compound; space group; system; measured; functional; remark; result
Ti2AlC MAX phase; P63/mmc; -; -; LAK; -; average DOS within approximately ±0.4 eV of the Fermi level 0.347 states/eV per atom
Al1 Cu1 S1 Te1; Cc, no. 9; Te-site As, sublattice concentration 1/10; -; HSE; doubtful: it includes the strain energy of another functional's geometry; substitution energy E_sub 1.18 eV
K3NaZn2Sn2; Pm; -; -; r²SCAN; -; "unit cell dimension a 6.502 Å; b lattice parameter 6.070 Å; cell parameter along the c axis 6.975 Å"
aluminum oxychloride; Pca21, no. 29; 2D form, 1L; -; r²SCAN+D3(BJ); -; IP 8.48 eV
N1 V8(100); P42/mnm, no. 136; 17.2 Å thick film; -; HSE; doubtful: it includes the strain energy of another functional's geometry; surface energy γ 3.03 J m⁻²
Bi1 Cu1 S2; Fdd2, no. 43; -; Bi1 Cu1 S2 (Pnma): band gap 1.65 eV (approximate value); HSE; -; calculated electronic band gap 1.04 eV
Pd1 Ta1; P4/nmm, no. 129; Pd-site Pb, sublattice concentration 1/16; -; OFR2; doubtful: it includes the strain energy of another functional's geometry; substitution energy E_sub 2.19 eV
Fe3 Mn1 Ni1; R3m, no. 160; -; -; MEAM (force field); -; incompressibility 168 GPa
Mg1 Pd1 Y1(10-10); P-62m, no. 189; 12.8 Å thick film; -; HSE; -; workfunction 3.03 eV
barium trisulfide(100); Aea2, no. 41; 6.8 Å thick film; -; r²SCAN+SOC; -; electron affinity 3.13 eV
Mg3 Sc1 Zn8; P3m1, no. 156; neutral Sc antisite on the Mg site (next to 1 Mg, 3 Sc and 12 Zn), 36-atom cell, μi = μi(pure element); -; PET-OMat-S (machine-learned potential); -; ΔEf -0.82 eV
Hf2 Te6 Ti1; P-3m1, no. 164; -; -; r²SCAN+D3(BJ); -; average DOS within approximately ±0.4 eV of the Fermi level 0.315 states/eV per atom
Mo7 Ti1; P4/mmm, no. 123; -; -; r²SCAN; -; average DOS within approximately ±0.4 eV of the Fermi level 0.518 states/eV per atom
Cu1 K1 Te1; P63/mmc, no. 194; Cu-site Pb, sublattice concentration 1/8; -; r²SCAN; doubtful: the moment doesn't fit the electron count, so bands are partly filled on this k-mesh; "cell spin magnetic moment 0.667 μB; maximum local spin moment 0.200 μB"
Sc2Ag2CrW3O16; P-4m2; -; -; r²SCAN; -; enthalpy of formation -2.21 eV atom⁻¹
Al5 As2 P2 Sb1(11-20); R3m, no. 160; 4.0 Å thick film; -; LDA; -; calculated electronic band gap 1.97 eV